| compound | symmetry | system | functional | calculated band gap Eg [eV] |
|---|---|---|---|---|
| BaLaO6RbW | R3, rhombohedral | - | HSE | 4.04 |
| AsCoO4 | P21/c, monoclinic | non-spin-polarized | GGA-PBE | 0.29 |